Simulation summary

We ran PET-MAD-S 1.6 (machine-learned potential) on Sc₂InN₃ in P-3m1 and found that its Voigt–Reuss–Hill shear modulus is 129.2 GPa, its E_Hill is 316.9 GPa, its stiffness matrix element C11 is 394.6 GPa, its stiffness matrix element C12 is 101.7 GPa, its stiffness matrix element C13 is 88.46 GPa and its stiffness matrix element C33 is 395.3 GPa.
When Mn₃Co₂₀B₆ in Fm-3m is calculated with PBE, the largest local magnetic moment (spin contribution) is 3.040 Bohr magnetons.
When NiCuAl₂ in P4/mmm (-2% biaxial strain parallel to (001)) is calculated with PBE, the unit cell dimension a is 2.869 Å, the unit-cell parameter c is 6.083 Å, the mass density is 5.843 g/cc, the ⟨d_NN⟩ is 2.514 Å, the shortest Ni–neighbor distance in the first coordination shell is 2.492 Å and the distance from nickel to the furthest atom in its first coordination sphere is 2.492 Å.
When Ta₆CN₂ in P312 is calculated with SevenNet-0 (machine-learned potential), the Voigt–Reuss–Hill shear modulus is 79.45 GPa, the E_Hill is 217.8 GPa, the stiffness matrix element C11 is 383.0 GPa, the stiffness matrix element C12 is 221.6 GPa, the stiffness matrix element C13 is 232.4 GPa and the stiffness matrix element C33 is 388.5 GPa.
We ran PBEsol on Li₂CoMn₃O₈ in R3m and found that its largest local magnetic moment (spin contribution) is 2.376 Bohr magnetons.
When CdAl₄O₇ in C2/c (under uniaxial strain of +1.2% in the [100] direction) is calculated with WC (remark: doubtful), the harmonic mean of the directional hole effective masses is 1.512 m_0.
When Ga₄B₃P₇ in Cm is calculated with PBE, the E_form is -0.25 eV atom⁻¹.
We ran rev-vdW-DF2 on B₂NP in R3m (under uniaxial strain of +1.6% in the [0001] direction) and found that its calculated smallest direct gap is 1.422 eV.
We ran rSCAN on LaYAl₂O₆ in I-42m and found that its calculated smallest direct gap is 4.209 eV.
When LiBiH₆ in R-3 is calculated with PBEsol, the bulk modulus B is 20 GPa.
When cubic BaTiO3 in Pm-3m (+3.38% shear strain between [001] and [110]) is calculated with GLLB-SC, the calculated smallest direct gap is 3.549 eV. Experimentally, unstrained BaTiO3 (Pm-3m) has a band gap of 3.41 eV (thermal gap from high-temperature equilibrium conductivity (above 600 C), conductivity minimum vs PO2).
We ran PBEsol on ordered YSc₂.₅In₀.₅N₄ in P4/mmm and found that its volume per atom is 12.2 A^3/atom.